Q: What does DFT-PBEsol give for Nowotny–Juza LiZnP (remark: doubtful)?
A: The orientation-averaged phonon thermal conductivity at 300 K for isotopically pure material is 10.39 W/mK.

Q: What does DFT-PBEsol give for antifluorite Li$_{2}$O (2 GPa) (remark: doubtful)?
A: The orientation-averaged phonon thermal conductivity at 300 K for isotopically pure material is 26.18 W/mK.